Simulation summary

Q: What does DFT-LDA give for Zr2MoCu (P4/mmm)?
A: The theoretical VBM–CBM gap is 0.0 eV.

Q: What does DFT (PBEsol) give for NbNi2Si2 (P4/mbm)?
A: The lowest optical phonon frequency at Γ (imaginary shown as negative) is 77.32 1/cm, the phonon-limited basal-plane resistivity at 300 K is 48.05 μΩ·cm, the phonon-limited resistivity along the c axis at 300 K is 19.20 μΩ·cm, the e-ph coupling constant is 0.619 and the conduction-electron mean free path at 300 K is 4.295 nm.

Q: What does hybrid DFT (HSE06) give for RbCu$_{2}$VS$_{4}$ (Ama2) (+2.25% shear strain between [100] and [010]) (remark: doubtful: a label or description may not fit the structure that was computed)?
A: The distance from rubidium to the furthest atom in its first coordination sphere is 4.374 Å.

Task: estimate the DFT (PBEsol) result for Na2CaGeCl6 (R3) (remark: without LO-TO splitting).
Answer: top zone-centre optical mode 240 1/cm